Computed values

When Hf adatom at a close-packed Pt(100) step is calculated with r2SCAN+rVV10 (remark: this method missed its lab check on barriers; the adatom is metastable, as it's lower once it enters or rearranges the surface; the program warned about an electronic state), the activation energy for adatom hopping on the upper terrace is 1.646 eV, the hopping activation energy along the base of the step is 0.884 eV, the activation energy for hopping down over the step edge, starting at the upper edge is 1.991 eV, the saddle-point energy for hopping down the step relative to the terrace-diffusion saddle point is 0.711 eV, the activation energy for step descent via the exchange mechanism, starting at the upper edge is 0.476 eV and the excess energy of the exchange-descent transition state over the terrace-diffusion transition state is -0.804 eV.

When substitutional Sc on a top-layer Ti site of the Si/Ti-terminated C54 TiSi2(131) surface (indexed with a < b < c) is calculated with BEEF-vdW on rescaled rev-vdW-DF2 geometries (remark: the same calculation in rev-vdW-DF2 missed its lab check on pure metals), the substitution energy of Sc for Ti relative to bulk Sc and bulk Ti is -0.43 eV and the E_segr from a like site at 4.6 Å depth to this site (negative if exothermic) is -1.17 eV.

We ran r2SCAN on beryllium and tin co-doped AlN, hexagonal BN-like polymorph with planarity enforced, 8.33% and 8.33% of cation sites respectively (fully relaxed, single Al40Be4Sn4N48 SQS) (remark: not checked against measurements) and found that its energy relative to the wurtzite phase is 262.1 meV per formula unit.

When the band of the O-H stretch of hydrogen-bonded OH bonded to Hf and In (one mode per cell) at the reacting site before the step O-H* + O-HfCl3* → (O)2HfCl2* + HCl (earlier: HfCl4 binds at O-H and loses Cl as HCl) on a-InGaZnO4 with 6.9 surface OH sites per nm² (A_cell = 1.2 nm²) is calculated with rev-vdW-DF2 (remark: not checked against measurements; one small patch, and a learned potential made the glass), the infrared intensity I⊥ (per cell, field perpendicular to the surface plane) is 230 km/mol.

We ran LAK on r2SCAN geometries on F-43m GaAs with [Ca_Ga] = 1.4×10²¹ cm⁻³ (6.25% of Ga sites) (periodically repeated neutral dopants, lattice constants fixed at the undoped r2SCAN values, no SOC) (remark: the same calculation in HSE06 missed its lab check) and found that its computed energy gap change due to doping, between the band edges of host character is 0.017 eV.

We ran HSE06 on r2SCAN geometries on an O atom (bonded to 3 Ga at 1.82 to 1.95 Å) in Ga2O3 in the amorphous phase (pristine structure from quench run 6) (remark: such values missed their lab check; a learned potential made the glass) and found that its ¹⁷O QCC (C_Q) is 4.80 MHz.

We ran r2SCAN on the 10 non-hydroxyl O atoms (those within 4 Å of the defect) at interstitial H (charge -1; as a hydroxyl; nearest metals Zn at 2.2 Å, Ga at 2.5 Å, Zn at 2.5 Å, Zn at 2.7 Å and Ga at 3.0 Å) in amorphous Ga-Zn mixed oxide with a molar Ga-to-Zn ratio of 1:1 (remark: not checked against measurements; a learned potential made the glass; metals trap two of the electrons; without the cell's charged background, about 0.2 eV higher per unit of positive charge) and found that its average initial-state O 1s core-level binding energy shift relative to the same atoms in the defect-free structure is -0.20 eV.

When a freestanding (100) thin film (t = 0.85 nm) of tetragonal molybdenum nitride Mo2N (space group I41/amd, #141) (at 300 K, for charge transport in the [001] direction in a slab of 4 atomic planes) is calculated with RPBE on rescaled r2SCAN geometries (remark: not checked against measurements), the Sharvin conductance per width GSh/W at a Fermi-level offset of -0.2 eV is 5.46 G₀/nm, the Sharvin conductance per width GSh/W at a Fermi-level offset of -0.1 eV is 4.38 G₀/nm, the Sharvin conductance per width GSh/W at a Fermi-level offset of +0.1 eV is 4.65 G₀/nm and the Sharvin conductance per width GSh/W at a Fermi-level offset of +0.2 eV is 5.98 G₀/nm.

When C on O's site next to Ti on Zr's site in monoclinic ZrO2 (space group P21/c) (charge +1, spin 1/2, on the O site with 3 Zr at a mean 2.09 Å, about C1 symmetry, nucleus: O with 1 C at 1.37 Å, 1 Ti at 2.06 Å and 2 Zr at 2.38 to 2.61 Å, 1.37 Å from the atom with the most spin) is calculated with HSE06 (remark: this charge is never the stable one), the site-projected net spin of p character (PAW sphere) is 0.084 electrons.

We ran rev-vdW-DF2 on the band of the antisymmetric N-C stretch of CH3 bonded to N (the higher in wavenumber of 2 such; 2 modes per cell) at the reacting site after the step O-H* + HfCp(NMe2)3 → O-Hf(NMe2)3* + CpH on α-cristobalite SiO2(101) with 4.9 single silanols per nm² (1.6 nm² cell) (remark: such values missed their lab check in r2SCAN+rVV10; the product may have lower forms) and found that its intensity-weighted harmonic frequency ΣI_iω_i/ΣI_i is 1147 1/cm.

When substitutional Mg on the Se site in freestanding 2H-WSe2 monolayer is calculated with HSE06 (remark: such sites, shapes and spins missed their lab check), the μ_spin, net, at charge +1 is 1 Bohr magnetons, the nearest-neighbour Mg–W distance in charge state +1 is 2.79 Å, the Bader charge on Mg (q = +1) is 1.51 e, the μ_spin, net, at charge 0 is 2 Bohr magnetons, the nearest-neighbour Mg–W distance in charge state 0 is 2.79 Å and the Bader charge on Mg (q = 0) is 1.47 e.

We ran LDA on r2SCAN+rVV10 geometries on a shorted capacitor of polar (Pca21) HfO2 (001) between W(110) electrodes (8 cation planes thick, bcc W strained to fit the film, abrupt single-domain model, polarization counted from cubic fluorite, with 1 O removed for each outermost cation at its top interface, polarized toward the top interface) (remark: the same calculation in HSE06 missed its lab check) and found that its n-type Schottky barrier with polarisation pointing away from the interface is 1.31 eV, its n-type SBH (polarization into the interface) is 0.53 eV, its Φp (P pointing away from the interface) is 2.94 eV and its depth of the valence-band maximum below the electrode Fermi level (P toward the interface) is 3.72 eV.

We ran optB88-vdW//rev-vdW-DF2 on SiH3 adsorbed on Si-terminated PtSi(011) (axes b < a < c) precovered with 3.8 CH3 per nm² (lateral cell area: 1.58 nm²) (remark: the same calculation in rev-vdW-DF2 missed its lab check on clean surfaces) and found that its formation energy ΔEf with respect to gaseous SiH4 and H2 is -0.88 eV and its change in adsorption energy relative to the clean surface (positive = weaker binding) is 0.03 eV.

When an O atom (bonded to 4 In; 2.89 Å from the defect) at interstitial H (charge -1; as H on metal; nearest metals In at 1.8 Å, In at 2.0 Å, Ga at 2.9 Å, In at 3.1 Å and In at 3.3 Å) in amorphous In-Ga oxide (In:Ga = 3:1) is calculated with LAK on r2SCAN geometries (remark: such values missed their lab check; a learned potential made the glass; usually not the lowest form at this charge; the sign means little, as η is near 1), the ¹⁷O QCC (C_Q) is 1.43 MHz.

We ran ωB97M-V/SMD//B3LYP-D4 on the intermediate in the aqueous cleavage of the Sc-O bond of ScCl2(H2O)-OSc(OH)2(H2O) (a cluster model of Sc2O3) by HF with H3O⁺ (3 further explicit waters, etchant at 1 mol/L, its parts already together, a path on which the metal first binds the new group; at this point: with the bond whole and a new group other than water on the metal) and found that its bond order (Wiberg) of the Sc–O linkage to the departing fragment is 0.42, its charge of the central Sc in Knizia's intrinsic atomic orbital scheme is 1.20 e, its intrinsic atomic orbital (IAO) charge of the departing oxygen is -0.82 e and its Sc–F Wiberg index for the newly created bond is 0.58.

When a C interstitial (C_i) in hexagonal Os (space group P63/mmc, #194) (in equilibrium with CH4 and H2 at 1 bar each, compound phases excluded) is calculated with RPBE on rescaled r2SCAN geometries (remark: the same calculation in r2SCAN missed its lab check on heats of solution), the log₁₀ ceq (dissolved C atoms per host atom, T = 100 °C) is -48.9, the log₁₀ ceq (dissolved C atoms per host atom, T = 400 °C) is -24.9 and the log₁₀ ceq (dissolved C atoms per host atom, T = 800 °C) is -13.5.